First-principles data

We ran PBE0-D3(BJ)//ωB97X-D3(BJ) on the gas-phase dissociative ionization e⁻ + Zn(MeCp) → Zn + MeCp⁺ + 2 e⁻ (remark: not checked against measurements; a ground state's spin is unsure) and found that its E_th (thermochemical, 0 K) is 8.49 eV.
When the gas-phase dissociative ionization e⁻ + TeHI → TeH + I⁺ + 2 e⁻ is calculated with r²SCAN-D4//ωB97X-D3(BJ) (remark: not checked against measurements), the E_th (thermochemical, 0 K) is 11.96 eV.